Relaxed structures from a DFT study of Ti on Al's site at the threading screw (c-type) dislocation in AlN (P63mc)

They can include metastable forms and reference structures, such as a clean host or a free molecule. Learned potentials proposed many of the starting structures, and made any amorphous part.

The defect in the dipole's cell (Al335N336Ti, charge -1), relaxed in r2SCAN:
672
Lattice="17.0646 -18.8737 2.4891 20.2065 18.8737 -2.4891 0 0 9.9566" pbc="T T T"
N 26.639 11.692 -1.41
N 15.871 14.294 -1.375
N 17.388 11.652 -1.348
N 20.457 11.689 -1.208
N 23.548 11.696 -1.232
N 18.896 14.406 -1.097
Al 14.237 9.875 -1.041
N 21.991 14.406 -1.042
Al 26.667 9.889 -0.867
Al 15.81 7.213 -0.836
Al 17.359 9.872 -0.778
Al 15.805 12.528 -0.845
N 20.414 17.111 -0.774
Al 18.912 7.181 -0.657
Al 25.121 7.192 -0.748
Al 20.455 9.884 -0.659
Al 23.56 9.889 -0.69
Al 25.109 12.583 -0.669
Al 17.362 4.497 -0.568
Al 22.018 7.184 -0.628
Al 18.89 12.583 -0.629
Al 21.998 12.586 -0.571
Al 20.472 4.488 -0.479
Al 23.589 4.483 -0.534
Al 17.305 15.263 -0.506
Al 20.427 15.278 -0.378
N 34.355 1.816 -0.204
N 4.902 4.502 -0.1
Al 1.778 0.882 0.108
Al 4.878 0.882 0.101
N 7.973 4.604 0.097
Al 14.132 -0.92 0.196
Al 26.576 -0.947 0.236
Al 35.937 0.877 0.17
N 31.201 1.848 0.205
N 9.328 2.063 0.171
Al 7.927 0.927 0.256
N 32.847 4.539 0.261
Al 32.79 0.872 0.354
N 9.596 7.19 0.394
Al 15.779 -3.574 0.493
Al 25.095 -3.607 0.488
Al 6.443 3.592 0.487
N 11.153 9.869 0.525
N 29.777 -4.553 0.608
N 11.066 -4.487 0.607
N 11.158 4.488 0.584
Al 29.659 -1.54 0.681
Al 11.063 1.498 0.669
N 29.727 4.529 0.704
N 12.712 7.188 0.748
Al 12.671 -3.518 0.827
Al 7.976 6.341 0.804
Al 26.605 -6.368 0.864
Al 28.081 -3.818 0.892
Al 9.444 3.763 0.881
N 28.192 7.207 0.889
N 14.264 9.879 0.859
N 12.877 1.951 1.037
Al 31.326 3.57 0.966
N 26.633 9.886 1.032
N 15.83 12.563 1.046
N 7.97 -4.477 1.064
N 31.453 -1.999 1.072
N 14.29 4.543 1.088
N 26.634 4.496 1.123
N 15.826 7.197 1.064
N 17.374 9.881 1.121
Al 11.132 -6.271 1.188
Al 29.743 -6.321 1.245
N 9.548 -1.735 1.229
N 28.206 1.774 1.208
Al 11.12 6.293 1.158
N 18.915 7.171 1.243
N 25.091 7.19 1.151
N 20.456 9.892 1.242
N 23.544 9.897 1.211
N 25.085 12.601 1.233
Al 9.573 -8.975 1.332
N 17.36 4.464 1.333
Al 29.785 6.302 1.301
N 22.006 7.179 1.274
Al 12.677 8.988 1.3
N 18.905 12.61 1.271
N 21.994 12.605 1.329
N 4.888 -4.47 1.354
N 20.461 4.464 1.424
N 23.561 4.469 1.369
Al 14.228 11.684 1.44
N 17.328 15.329 1.385
Al 9.558 -3.615 1.521
N 6.41 -1.771 1.537
N 25.109 1.764 1.545
Al 28.222 8.992 1.476
N 20.43 15.309 1.519
Al 8.011 -6.292 1.56
Al 31.338 -3.724 1.591
N 15.784 1.743 1.57
Al 28.227 3.621 1.557
Al 12.711 3.674 1.552
Al 14.244 6.336 1.563
Al 26.671 6.299 1.641
Al 15.794 8.999 1.605
N 3.324 -1.766 1.681
N 34.334 -1.747 1.682
N 18.9 1.762 1.658
N 22.014 1.761 1.661
Al 25.107 8.983 1.721
Al 17.343 11.677 1.734
Al 26.646 11.658 1.672
Al 15.73 14.38 1.699
Al 17.346 6.29 1.801
Al 18.901 8.979 1.791
Al 22.004 8.985 1.831
Al 23.547 11.685 1.845
Al 6.454 -3.606 1.924
Al 15.786 3.602 1.905
Al 25.132 3.595 1.944
Al 20.459 6.283 1.903
Al 23.567 6.285 1.854
Al 20.439 11.688 1.868
N 17.317 -0.932 1.984
N 20.439 -0.929 1.966
N 23.536 -0.94 1.985
N 1.776 0.925 2.01
N 4.883 0.93 2.007
Al 29.551 0.857 1.986
Al 18.851 14.396 1.977
Al 21.978 14.383 2.034
Al 3.337 -3.598 2.085
N 14.107 -0.976 2.117
N 26.551 -0.946 2.094
N 7.934 0.942 2.122
N 35.928 0.929 2.064
Al 18.903 3.594 2.063
Al 22.019 3.591 2.075
Al 7.862 -0.883 2.234
Al 10.657 -0.713 2.207
Al 14.152 0.945 2.18
Al 26.619 0.886 2.202
N 18.855 -14.377 2.349
N 18.882 -3.612 2.252
N 21.995 -3.618 2.26
Al 4.867 -0.911 2.348
N 29.508 -0.881 2.34
Al 17.336 0.908 2.326
Al 23.571 0.901 2.329
N 32.756 0.929 2.258
Al 20.383 17.075 2.29
N 20.435 -6.298 2.432
N 15.762 -3.615 2.389
N 25.104 -3.632 2.394
Al 32.622 -1.027 2.353
Al 1.762 -0.911 2.394
Al 35.893 -0.916 2.406
Al 20.458 0.905 2.352
N 10.967 1.001 2.431
N 6.463 3.618 2.393
N 15.737 -14.37 2.456
N 17.312 -11.684 2.53
N 20.421 -11.682 2.491
N 18.875 -8.989 2.524
N 21.981 -8.984 2.549
N 17.325 -6.295 2.493
N 23.548 -6.312 2.519
N 23.518 -11.655 2.604
N 15.771 -8.99 2.644
N 14.206 -11.658 2.717
N 25.099 -9.007 2.723
N 14.214 -6.328 2.698
N 12.641 -3.673 2.732
N 28.183 -3.695 2.75
Al 15.755 -1.765 2.725
Al 18.886 -1.781 2.655
Al 21.994 -1.786 2.661
Al 3.33 1.778 2.689
N 9.549 3.692 2.742
N 8.021 6.32 2.704
N 26.648 -6.337 2.765
Al 25.069 -1.794 2.766
Al 34.366 1.746 2.838
Al 6.418 1.783 2.783
Al 17.304 -15.298 2.901
Al 20.407 -15.299 2.869
N 12.648 -8.974 2.901
Al 20.441 -4.479 2.902
Al 28.106 -1.835 2.935
N 31.298 3.695 2.859
N 9.606 8.975 2.871
Al 18.87 -12.599 3.046
N 11.086 -11.656 3.021
Al 17.338 -4.475 2.965
Al 23.544 -4.49 2.975
Al 4.896 4.482 2.975
Al 14.204 -15.298 3.09
Al 21.964 -12.591 3.084
Al 20.427 -9.889 3.11
Al 18.887 -7.183 3.07
Al 21.982 -7.181 3.088
N 11.085 -6.288 3.09
N 29.766 -6.315 3.141
Al 9.486 1.848 3.053
N 11.161 6.269 3.059
Al 15.77 -12.593 3.158
Al 17.334 -9.895 3.155
Al 23.515 -9.876 3.218
N 9.536 -8.974 3.23
Al 15.796 -7.195 3.2
Al 14.248 -4.527 3.179
Al 26.622 -4.523 3.248
Al 7.971 4.518 3.228
N 29.744 6.316 3.201
N 12.714 8.962 3.2
Al 14.234 -9.876 3.343
Al 25.076 -7.204 3.26
Al 12.728 -1.948 3.312
Al 32.895 4.548 3.306
N 14.272 11.665 3.339
Al 12.677 -12.565 3.413
N 9.416 -3.718 3.39
N 31.338 -3.676 3.414
Al 31.418 1.965 3.448
N 28.137 3.674 3.446
N 28.194 9 3.376
Al 26.635 -9.889 3.462
Al 12.682 -7.186 3.488
N 7.952 -6.321 3.461
N 12.68 3.523 3.45
N 14.258 6.266 3.458
N 26.631 6.312 3.543
Al 9.567 7.187 3.464
N 15.816 8.968 3.503
Al 11.126 -9.878 3.64
Al 28.19 -7.202 3.56
N 25.088 8.99 3.621
Al 11.13 9.884 3.604
N 17.373 11.672 3.63
N 26.632 11.677 3.573
N 15.836 14.384 3.596
Al 11.099 -4.5 3.673
Al 29.757 -4.493 3.71
Al 11.077 4.491 3.68
N 17.36 6.261 3.7
N 18.914 8.967 3.69
N 22.003 8.979 3.732
N 23.545 11.698 3.746
Al 9.565 -7.195 3.847
N 6.415 -3.573 3.834
N 10.956 -1.375 3.8
N 29.729 1.2 3.786
N 15.801 3.559 3.796
Al 29.772 4.523 3.78
N 20.459 6.265 3.803
N 23.55 6.27 3.756
Al 12.669 7.185 3.836
N 20.454 11.689 3.77
N 25.103 3.564 3.852
Al 14.233 9.883 3.935
N 18.899 14.402 3.879
N 21.995 14.407 3.936
N 3.322 -3.569 3.985
N 18.905 3.567 3.961
N 22.007 3.564 3.975
Al 28.223 7.208 3.961
N 7.885 -0.869 4.08
N 26.616 0.847 4.067
N 14.148 0.866 4.096
Al 14.212 4.486 4.142
Al 15.787 7.187 4.14
Al 26.662 9.881 4.115
Al 15.79 12.58 4.102
Al 7.957 -4.588 4.18
Al 9.276 -2.049 4.214
N 4.855 -0.878 4.247
N 17.331 0.875 4.22
N 23.561 0.868 4.231
Al 28.061 1.966 4.215
Al 26.655 4.55 4.226
Al 25.108 7.204 4.232
Al 17.345 9.879 4.195
N 20.435 17.112 4.194
N 1.753 -0.879 4.293
N 35.881 -0.869 4.298
N 32.595 -0.791 4.283
N 20.455 0.876 4.252
Al 12.496 1.772 4.258
Al 18.899 7.181 4.318
Al 20.449 9.884 4.318
Al 23.555 9.893 4.289
Al 18.889 12.583 4.348
Al 25.109 12.585 4.309
Al 4.883 -4.499 4.432
Al 17.333 4.488 4.408
Al 23.571 4.488 4.447
Al 22.009 7.186 4.351
Al 21.997 12.586 4.407
Al 17.326 15.277 4.449
Al 20.457 4.488 4.499
N 15.821 -1.821 4.621
N 18.915 -1.81 4.554
N 22.037 -1.813 4.563
Ti 30.466 -1.006 4.582
N 3.353 1.805 4.59
Al 15.732 1.801 4.592
Al 20.435 15.278 4.593
Al 6.409 -1.807 4.673
N 25.193 -1.816 4.67
Al 34.233 -1.767 4.68
N 6.495 1.804 4.684
Al 18.891 1.801 4.727
Al 22.018 1.796 4.74
Al 25.133 1.788 4.66
N 34.401 1.836 4.742
N 17.3 -15.264 4.801
N 20.414 -15.264 4.77
N 20.457 -4.498 4.803
Al 3.312 -1.806 4.764
N 28.449 -1.825 4.832
N 18.872 -12.58 4.946
N 17.344 -4.502 4.864
N 23.584 -4.505 4.879
N 9.677 1.85 4.909
N 4.925 4.492 4.878
N 14.185 -15.265 4.986
N 21.981 -12.574 4.986
N 20.436 -9.885 5.011
N 18.891 -7.193 4.971
N 22.003 -7.19 4.99
Al 20.474 -0.887 5.043
N 15.757 -12.574 5.059
N 17.33 -9.893 5.055
N 23.545 -9.88 5.117
N 15.794 -7.218 5.099
N 14.274 -4.603 5.076
N 26.715 -4.508 5.141
N 12.918 -2.063 5.143
Al 17.369 -0.883 5.056
Al 23.603 -0.888 5.07
Al 26.819 -0.916 5.143
Al 1.787 0.882 5.087
Al 4.91 0.879 5.09
Al 35.948 0.882 5.143
N 8.048 4.507 5.118
Al 17.283 -17.098 5.207
N 14.213 -9.865 5.241
N 25.119 -7.205 5.158
Al 14.32 -0.926 5.222
Al 8.107 0.921 5.186
N 32.896 4.633 5.204
N 12.656 -12.525 5.304
Al 18.908 -3.577 5.331
Al 22.017 -3.582 5.336
N 31.505 2.126 5.291
Al 18.86 -14.398 5.426
N 12.652 -7.19 5.39
Al 32.887 0.957 5.383
N 9.609 7.18 5.362
Al 15.759 -14.398 5.534
N 11.094 -9.87 5.54
N 28.241 -7.213 5.458
Al 20.446 -6.276 5.511
Al 15.806 -3.591 5.455
Al 25.129 -3.585 5.484
Al 6.466 3.575 5.48
N 11.159 9.863 5.503
Al 17.329 -11.696 5.608
Al 20.422 -11.69 5.569
Al 18.887 -8.985 5.601
Al 21.981 -8.978 5.629
Al 17.35 -6.281 5.568
Al 23.551 -6.281 5.601
N 11.089 -4.487 5.573
N 29.83 -4.501 5.618
Al 11.185 -1.494 5.648
N 11.178 4.488 5.574
Al 23.512 -11.674 5.691
Al 15.801 -8.994 5.724
N 9.538 -7.185 5.748
N 29.733 4.549 5.683
N 12.709 7.175 5.733
Al 14.238 -11.663 5.791
Al 25.088 -8.99 5.8
Al 14.274 -6.337 5.791
Al 26.658 -6.291 5.833
Al 28.253 -3.532 5.815
Al 29.846 1.355 5.828
Al 9.574 3.523 5.801
Al 8.015 6.287 5.775
N 14.267 9.865 5.835
Al 12.805 -3.759 5.861
N 28.186 7.227 5.861
Al 12.682 -8.98 5.979
N 9.37 -1.949 6.025
N 28.058 1.938 6.038
Al 31.417 3.786 6.014
N 14.278 4.478 6.024
N 15.82 7.176 6.036
N 26.642 9.91 6.014
N 15.85 12.527 6.001
Al 11.128 -11.664 6.105
N 7.959 -4.542 6.084
N 26.63 4.543 6.128
Al 11.117 6.275 6.148
N 25.089 7.208 6.132
N 17.377 9.863 6.093
Al 11.13 -6.288 6.153
Al 29.753 -6.279 6.218
N 12.696 1.738 6.191
N 18.916 7.167 6.219
N 20.46 9.888 6.22
N 23.547 9.904 6.189
N 25.098 12.612 6.208
Al 9.574 -8.98 6.307
N 4.888 -4.465 6.332
N 17.361 4.467 6.311
N 23.566 4.465 6.348
Al 29.777 6.33 6.273
N 22.009 7.178 6.253
Al 12.68 8.976 6.278
N 18.916 12.595 6.25
N 22.003 12.604 6.307
N 20.466 4.463 6.401
Al 14.244 11.66 6.414
N 17.378 15.307 6.358
Al 9.537 -3.669 6.543
Al 31.332 -3.561 6.507
N 31.354 -1.69 6.456
N 15.833 1.77 6.496
Al 12.689 3.618 6.483
Al 14.239 6.294 6.517
Al 28.226 9.009 6.456
N 20.458 15.304 6.493
Al 8.006 -6.333 6.562
N 34.417 -1.752 6.578
N 6.461 -1.743 6.569
N 25.147 1.735 6.562
N 18.919 1.764 6.629
N 22.03 1.758 6.642
Al 28.214 3.663 6.592
Al 26.668 6.331 6.635
Al 15.794 8.98 6.578
N 3.343 -1.763 6.665
Al 25.112 9.001 6.701
Al 17.36 11.648 6.71
Al 26.67 11.693 6.65
Al 15.842 14.276 6.7
Al 17.348 6.288 6.779
Al 23.571 6.286 6.832
Al 18.906 8.972 6.768
Al 22.01 8.985 6.809
Al 20.452 11.681 6.847
Al 23.559 11.691 6.823
Al 6.461 -3.601 6.903
N 20.473 -0.929 6.944
Al 15.792 3.606 6.882
Al 25.143 3.59 6.922
Al 20.462 6.282 6.88
N 17.364 -0.932 6.961
N 23.601 -0.941 6.965
N 1.796 0.926 6.988
N 4.924 0.931 6.985
N 35.95 0.935 7.049
Al 18.909 3.595 7.037
Al 18.892 14.376 6.957
Al 22.001 14.381 7.013
N 17.294 -17.064 7.108
Al 3.344 -3.596 7.066
N 26.827 -1.011 7.062
N 14.316 -0.94 7.087
N 8.134 0.975 7.107
Al 22.025 3.589 7.054
N 18.9 -3.612 7.231
N 22.015 -3.619 7.235
Al 8.094 -0.944 7.173
Al 11.578 0.729 7.171
Al 14.377 0.887 7.195
Al 26.77 0.911 7.171
N 32.866 0.97 7.248
N 18.866 -14.378 7.327
Al 4.907 -0.909 7.328
Al 32.954 -0.883 7.305
Al 30.234 -0.524 7.299
Al 17.374 0.91 7.3
Al 20.476 0.905 7.33
Al 23.597 0.9 7.315
Al 20.445 17.066 7.28
N 15.753 -14.359 7.434
N 20.445 -6.3 7.411
N 15.786 -3.617 7.361
N 25.134 -3.635 7.377
N 11.286 -0.988 7.401
Al 1.785 -0.91 7.37
Al 35.949 -0.912 7.38
N 6.482 3.613 7.376
N 17.322 -11.68 7.508
N 20.431 -11.687 7.47
N 18.882 -8.99 7.502
N 21.991 -8.992 7.528
N 17.336 -6.297 7.469
N 23.558 -6.31 7.5
N 23.542 -11.686 7.587
N 15.78 -8.98 7.623
Al 18.917 -1.781 7.636
Al 22.03 -1.787 7.635
N 14.226 -11.628 7.69
N 25.106 -9.014 7.697
N 26.667 -6.352 7.721
N 14.23 -6.314 7.691
N 12.7 -3.686 7.72
N 28.249 -3.696 7.717
Al 15.828 -1.781 7.745
Al 25.167 -1.783 7.699
Al 3.353 1.778 7.664
Al 6.487 1.765 7.718
N 9.603 3.673 7.707
N 8.032 6.326 7.667
Al 20.42 -15.3 7.846
N 29.791 1.179 7.782
N 9.599 8.968 7.85
Al 17.313 -15.296 7.879
N 12.651 -8.963 7.879
Al 17.354 -4.479 7.94
Al 20.455 -4.48 7.88
Al 34.413 1.791 7.855
N 31.34 3.735 7.887
Al 18.877 -12.599 8.024
N 11.092 -11.637 8.006
Al 18.895 -7.184 8.049
Al 23.56 -4.485 7.959
Al 12.76 -1.84 8.023
Al 4.906 4.473 7.956
Al 14.213 -15.27 8.052
Al 15.778 -12.582 8.134
Al 21.976 -12.6 8.065
Al 17.34 -9.891 8.134
Al 20.433 -9.892 8.088
Al 21.991 -7.185 8.067
N 11.09 -6.262 8.055
N 29.788 -6.33 8.117
N 11.164 6.287 8.05
Al 23.528 -9.894 8.193
N 9.539 -8.953 8.208
Al 15.807 -7.189 8.187
Al 25.087 -7.21 8.229
Al 14.278 -4.511 8.206
Al 26.649 -4.545 8.182
Al 7.997 4.528 8.157
N 29.742 6.319 8.172
N 12.717 8.968 8.178
Al 14.243 -9.857 8.322
Al 28.194 -1.974 8.303
Al 31.355 1.914 8.276
Al 9.512 1.951 8.294
Al 32.925 4.553 8.329
N 14.275 11.652 8.316
Al 12.707 -12.51 8.397
Al 26.638 -9.9 8.437
N 31.448 -3.743 8.402
N 9.568 -3.516 8.442
N 12.829 3.718 8.353
N 14.298 6.319 8.418
Al 9.567 7.185 8.447
N 28.195 8.999 8.355
Al 12.686 -7.174 8.461
Al 28.197 -7.21 8.537
N 7.993 -6.262 8.457
N 28.211 3.574 8.49
N 26.65 6.289 8.532
N 15.83 8.98 8.479
Al 11.127 -9.859 8.622
Al 11.147 4.5 8.64
N 25.096 8.986 8.6
Al 11.126 9.868 8.583
Al 11.173 -4.482 8.669
Al 29.79 -4.536 8.674
N 17.374 6.269 8.682
N 23.559 6.266 8.732
N 18.924 8.963 8.669
N 22.008 8.977 8.71
Al 9.582 -7.174 8.838
N 6.448 -3.558 8.794
N 29.887 -1.334 8.828
N 11.284 1.38 8.772
N 15.831 3.572 8.792
N 25.118 3.556 8.817
Al 29.799 4.532 8.77
N 20.469 6.264 8.781
Al 12.685 7.195 8.803
N 18.924 3.567 8.937
Al 28.229 7.206 8.948
N 3.346 -3.569 8.964
N 14.354 0.87 9.042
N 22.021 3.564 8.953
Al 8.037 -4.481 9.138
N 8.099 -0.865 9.09
N 26.759 0.836 9.079
Al 14.29 4.588 9.139
Al 31.558 -2.058 9.204
N 4.915 -0.876 9.222
N 32.959 -0.859 9.156
N 17.383 0.876 9.2
N 20.476 0.876 9.23
N 23.592 0.868 9.21
Al 28.452 1.76 9.179
Al 12.966 2.051 9.18
Al 26.696 4.494 9.189
Al 9.752 -1.769 9.257
N 1.795 -0.88 9.27
N 35.97 -0.879 9.284
Al 4.916 -4.488 9.408
N 18.881 -1.809 9.536
N 21.993 -1.818 9.533
Al 6.515 -1.8 9.589
N 15.742 -1.805 9.647
N 25.073 -1.842 9.591
N 3.332 1.808 9.563
N 6.424 1.82 9.614
Al 15.831 1.807 9.63
Al 25.202 1.786 9.597
N 20.425 -15.265 9.746
Al 3.358 -1.805 9.735
Al 34.41 -1.812 9.735
Al 18.923 1.804 9.713
Al 22.042 1.798 9.716
N 17.31 -15.26 9.779
N 17.317 -4.494 9.843
N 20.438 -4.5 9.781
N 18.873 -12.578 9.925
N 23.549 -4.518 9.858
N 12.559 -1.849 9.88
N 14.201 -15.242 9.956
N 15.762 -12.563 10.035
N 21.983 -12.582 9.965
N 17.323 -9.883 10.034
N 20.431 -9.887 9.989
N 18.878 -7.189 9.95
N 21.988 -7.196 9.966
Al 17.329 -0.88 10.045
Al 20.446 -0.887 10.021
Al 23.543 -0.893 10.036
N 23.534 -9.893 10.09
N 15.769 -7.187 10.084
N 25.085 -7.249 10.128
N 26.602 -4.652 10.075
N 14.194 -4.505 10.097
N 27.934 -2.138 10.129
Al 17.303 -17.093 10.186
N 14.211 -9.857 10.222
N 12.666 -12.522 10.295
Al 18.888 -3.576 10.309
Al 21.994 -3.583 10.315
Al 18.869 -14.397 10.404
N 12.638 -7.179 10.359
N 28.222 -7.235 10.44
Al 15.771 -14.385 10.51
Al 20.424 -11.692 10.547
N 11.093 -9.863 10.519
Al 20.436 -6.277 10.489
Al 17.33 -11.688 10.586
Al 18.883 -8.981 10.58
Al 21.976 -8.982 10.604
Al 17.338 -6.272 10.55
Al 23.535 -6.293 10.573
Al 23.514 -11.682 10.66
Al 15.791 -8.975 10.703
N 9.54 -7.176 10.735
Al 14.244 -11.655 10.776
Al 25.072 -9.014 10.778
Al 14.233 -6.283 10.763
Al 12.68 -8.969 10.957
Al 11.128 -11.66 11.08
N 17.282 -17.064 12.087
